DFT results

We ran r2SCAN on DyIrGe (space group Pnma) and found that its atomic volume is 18.5 Å³ per atom.
When Cs2SeBr4Cl2 (space group I4/mmm) is calculated with r²SCAN+rVV10, the energy above the convex hull is 4 meV per atom, the E_coh is 2.64 eV per atom and the density ρ is 4.17 g/cm^3.
When C12H5Cl2N5O7 (space group P-1) is calculated with r²SCAN+rVV10, the average C Bader charge is 0.18 e, the average H Bader charge is 0.16 e, the average O Bader charge is -0.47 e, the average N Bader charge is 0.14 e and the average Cl Bader charge is -0.16 e.
When C5H5BrCuN3O2 (space group P2_1/c) is calculated with r²SCAN+rVV10, the elastic stiffness C44 is 9.7 GPa, the elastic stiffness C55 is 6.5 GPa, the elastic stiffness C66 is 2.3 GPa, the elastic stiffness C15 is 0.4 GPa, the elastic stiffness C25 is -1.4 GPa and the elastic stiffness C35 is 8.4 GPa.
When CoBr2 (space group P-3m1) is calculated with r²SCAN+U+rVV10, the average Co Bader charge is 1.13 e and the average Br Bader charge is -0.57 e.
When KGaF4 (potassium tetrafluorogallate) (space group Pnma) is calculated with HSE06, the calculated band gap is 8.01 eV.
We ran r2SCAN on Zr6AlAs2 (space group P-62m) and found that its atomic volume is 20.4 Å³ per atom.
When Y3Fe2CoNi6 (space group R-3m) is calculated with r²SCAN with spin–orbit coupling, the orbital moment of Fe for c-axis magnetisation is 0.052 Bohr magnetons, the orbital moment of Co for c-axis magnetisation is 0.082 Bohr magnetons, the orbital moment of Ni for c-axis magnetisation is 0.029 Bohr magnetons, the orbital moment per Fe atom (M ∥ a) is 0.044 Bohr magnetons, the orbital moment per Co atom (M ∥ a) is 0.085 Bohr magnetons and the orbital moment per Ni atom (M ∥ a) is 0.029 Bohr magnetons.
We ran r2SCAN on Cr2Rh2C (space group R-3m) and found that its E_f is -0.03 eV per atom.
When Ag2GeS3 (space group Imm2) is calculated with r2SCAN, the average Ag Bader charge is 0.45 e, the average Ge Bader charge is 1.37 e and the average S Bader charge is -0.76 e.
We ran r2SCAN on CaAg2Ge (space group P4/nmm) and found that its worst-axis ρ_0λ is 690 ×10⁻¹⁶ Ω m².
When TaPd3Zn2 (space group P4/mmm) is calculated with r2SCAN, the occupation n_5d per Ta atom is 4.0, the Ta 5d-band center vs. E_F (occupied states) is -2.47 eV, the occupation n_4d per Pd atom is 9.4, the Pd 4d-band center vs. E_F (occupied states) is -3.64 eV, the occupation n_3d per Zn atom is 10 and the Zn 3d-band center vs. E_F (occupied states) is -7.59 eV.